At the PBEsol level, GeTiO3 [Pm-3m] shows an electron effective mass m* of 0.27 m0.